- CoGeSiTi (Pmn2<sub>1</sub>), (100)-oriented surface, 3.8 Å slab: WC (remark: doubtful: it includes the strain energy of another functional's geometry) E<sub>surf</sub> 1.61 J/m²
- PS<sub>9</sub>Te<sub>2</sub>Zr<sub>6</sub>, 2D sheet, intermediate defect pair: hybrid DFT (HSE06) (remark: doubtful: it includes the strain energy of another functional's geometry) E<sub>int</sub> of the pair (< 0 for attraction) -1.088 eV
- AlCuTi (Imma), In-for-Al substitution (In<sub>Al</sub>), 1 in every 12 substituted: DFT-PBEsol (remark: doubtful: it relaxed to a cell whose proportions differ from the given one's by over 8%) ΔE<sub>sub</sub> 1.02 eV
- C<sub>2</sub>N<sub>2</sub>Nb<sub>3</sub>Ti (R3m), neutral N monovacancy (V<sub>N</sub>) (next to 3 Nb and 3 Ti), 32-atom simulation cell: HSE12 DOS near E<sub>F</sub> (about ±0.4 eV) 0.242 states/eV per atom